Calculated properties

yttrium gallium garnet (Y3Ga5O12)
functional: r2SCAN meta-GGA
formation energy: -2.82 eV/atom

Sr3B2S6 (space group C2/c)
functional: diffusion Monte Carlo on cohesion (with LDA's fixed nodes, against r²SCAN+rVV10)
correction by diffusion Monte Carlo to the cohesive energy: -0.20 eV per atom